First-principles data

OH-terminated amorphous HfO$_{2}$ (6.7 OH nm⁻²), reaction O-H* + GaMe3 → O-GaMe2* + CH4 (GaMe3 = trimethylgallium) at a full inhibitor layer of butanethiol (bound by BuSH + OH* → C4H9S* + H2O; 3.3 per nm²), less one molecule per cell,, 1.19 nm² supercell, gas pressure 10 Pa by transition-state theory on optB88-vdW//r²SCAN+rVV10 (remark: not checked against measurements; one patch of a glass that a learned potential made; with estimated vibrations) → Arrhenius activation energy of the reaction from the adsorbed state at 250 °C 0.89 eV, decadic logarithm of the rate coefficient in s⁻¹ for reaction out of the adsorbed state at 250 °C 4.6, log10 of the reverse rate constant in s⁻¹ at 250 °C 1.2, Arrhenius activation energy of the gaseous product's desorption step, 250 °C 0.09 eV, base-10 logarithm of the product desorption rate constant in s⁻¹ at 250 °C 11.7, lg of the reactive collision probability at the surface at 250 °C -4.9